According to DFT-HSE06, Mg on Al's site in theta-Al2O3 in C2/m (charge +1, spin 1, on the Al site with 6 O at a mean 1.93 Å, about Cs symmetry, nucleus: O with 2 Al at 1.83 to 1.97 Å and 1 Mg at 2.11 Å, with the most spin, mean of 2 alike) has a ¹⁷O Fermi contact term of -25.2 MHz, an anisotropic ¹⁷O hyperfine coupling constant b (A∥ = a + 2b) of -61.0 MHz, a ¹⁷O quadrupolar coupling constant C_Q of -13.8 MHz, a η_Q of 0.31, a site spin magnetisation (Voronoi-cell integration) of 0.807 electrons and a local s-channel spin population (PAW-sphere projection) of 0.012 electrons.